At the ωB97X-D3(BJ) level, gaseous CF3I (name: trifluoroiodomethane) shows a Hirshfeld charge of the carbon atom of 0.18 e, a charge on each fluorine atom by Hirshfeld partitioning of -0.07 e and a Hirshfeld charge of the iodine atom of 0.04 e.
At the DFT-HSE06 level, hcp Ru (P63/mmc) (r2SCAN structure) shows a resistivity–mean free path product for transport along a, constant-λ approximation of 5.23 ×10⁻¹⁶ Ω m², a ρλ along the c axis at constant λ of 3.81 ×10⁻¹⁶ Ω m² and a resistivity scaling figure of merit ρλ (constant-λ approximation, from orientation-averaged σ) of 4.65 ×10⁻¹⁶ Ω m².